First-principles data

Task: estimate the transition-state theory on rev-vdW-DF2//r²SCAN+rVV10 result for the reaction O-H* + VO(OiPr)3 → O-V(OH)(OiPr)3* (addition across a double bond) on α-cristobalite SiO2(101) with 4.9 single silanols per nm² (1.63 nm² cell) (remark: not checked against measurements).
Answer: base-10 logarithm of the rate constant (s⁻¹) at 100 °C, with the adsorbed state as the initial state -0.7, base-10 logarithm of the rate constant (s⁻¹) at 200 °C, with the adsorbed state as the initial state 2.1, base-10 logarithm of the rate constant (s⁻¹) at 300 °C, with the adsorbed state as the initial state 3.9 and base-10 logarithm of the rate constant (s⁻¹) at 400 °C, with the adsorbed state as the initial state 5.1